Simulation summary

compound; space group; experiment; functional; result
rhombohedral TiTa3C3; R3m; -; LDA; volume 11.6 Å3/atom
triclinic ordered In0.5Ga0.5As; P1; In0.5Ga0.5As (alloy, F-43m): band gap 0.75 eV; LAK; "calculated largest energy gap near the Fermi level 0.746 eV; calculated energy separation between the highest filled and lowest empty states 0.746 eV"